Calculated properties

| Formula | Space group | System | Method | Remark | Result |
|---|---|---|---|---|---|
| trigonal Cu2ZnSnO4 | P-3m1, trigonal | at 8 GPa | GGA-PBEsol | - | magnetic moment per atom 0.0 μ_B/atom |
| orthorhombic RbErFeSe3 | Cmcm, orthorhombic | - | GGA-PBE | 4f levels left out | calculated E_CBM − E_VBM over the mesh k-points only (may exceed the true E_g, taken as 0 if below 0.1 eV) 0.00 eV |